bare TiN(100), bis(ethylcyclopentadienyl)ruthenium adsorbed on a full inhibitor layer of methanesulfonic acid (bound by MeSO3H → CH3SO3* + ½ H2; 5.6 per nm²), 1.78 nm² cell / r2SCAN+rVV10 (remark: not checked against measurements) / molecular adsorption energy (negative if bound) -0.67 eV
non-crystalline Al2O3 with 7.2 surface OH groups per square nanometer, reaction MoCl5 → MoCl4* + Cl* at a full inhibitor layer of pinacolborane (bound by HBpin + H* → BC6H12O2* + H2; 2.7 per nm²), less one molecule per cell,, slab cell with a surface area of 1.11 nm² / rev-vdW-DF2//r2SCAN+rVV10 (remark: not checked against measurements; from a constrained structure, not a true saddle; one patch of a glass that a learned potential made; the slab has a lower form) / transition-state energy (relative to the separated reactants) -0.40 eV / activation barrier (from the adsorbed state) 0.67 eV / shift of the transition-state energy by the inhibitor (inhibited less uninhibited surface, each at its best site) 1.01 eV